Computed values

Compound; Symmetry; System; Functional; Formation energy [eV/atom]
double perovskite Sr₂CuTeO₆; -; -; r²SCAN; -2.02
SrZr₀.₃₇₅Hf₀.₆₂₅O₃; Pnma; randomly substituted solid solution; r²SCAN; -3.63